Computed values

ZrTi4Rh5 in P4/mmm / DFT (r2SCAN) / plasma frequency 4.13 eV / rms Fermi velocity 3.26 ×10⁵ m/s / resistivity times mean free path 10.1 ×10⁻¹⁶ Ω m² / lowest plasma frequency 2.09 eV / highest plasma frequency 4.84 eV / resistivity times mean free path along best axis 7.42 ×10⁻¹⁶ Ω m²
monoclinic PdMnSb$_6$ in C2/m / r2SCAN+rVV10 / plasma frequency 3.08 eV / rms Fermi velocity 4.69 ×10⁵ m/s / resistivity times mean free path 26.5 ×10⁻¹⁶ Ω m² / lowest plasma frequency 3.02 eV / highest plasma frequency 3.12 eV / resistivity times mean free path along best axis 25.9 ×10⁻¹⁶ Ω m²